DFT results

r2SCAN+rVV10 run on clean AlN(0001)-2×2 with Al adatoms, neutral P atom on N's site, 1.00 nm² cell (remark: includes a rearrangement of the surface) finished: mean length of the P atom's bonds to the host (in the fourth atomic layer) = 2.30 Å
r2SCAN+rVV10 run on clean AlAs(110) surface, neutral P atom on As's site, cell cross-section 1.36 nm² parallel to the surface finished: ⟨d(P–host)⟩ for the bonds of P in the top atomic layer = 2.34 Å, mean P–host bond length d_avg at a site in the second atomic layer = 2.39 Å, mean P–host bond length with P two atomic layers below the topmost layer = 2.40 Å, mean length of the P atom's bonds to the host in the fourth atomic layer = 2.39 Å, average P–host bond length for P in the sixth atomic layer = 2.39 Å